According to dielectric-dependent range-separated hybrid r2SCAN, substitutional P at the S site in a freestanding 2H-MoS2 monolayer under a tensile biaxial strain of 2% has a most stable charge state for E_F at midgap of -1 e, a largest stable q (signed) of 0.00 e and a q_min (stable charge states) of -1 e.
At the r2SCAN+rVV10 level, Ru interstitial within a freestanding 2H-WS2 monolayer (remark: its charges may be different centres) shows a most stable charge state for E_F at midgap of 0.00 e.
According to rev-vdW-DF2, substitutional Ti at the W site in a freestanding 2H-WSe2 monolayer under a compressive biaxial strain of 2% has a most stable charge state for E_F at midgap of -1 e.
At the HSE06 level, an adatom of Zr on free-standing monolayer h-BN shows a most stable charge state for E_F at midgap of 0.00 e, a largest stable q (signed) of 1 e and a q_min (stable charge states) of -1 e.
According to HSE06, Re substituting for Mo next to O substituting for Se in free-standing single-layer 2H-MoSe2 has a most stable charge state for E_F at midgap of 1 e, a largest stable q (signed) of 1 e and a q_min (stable charge states) of 0.00 e.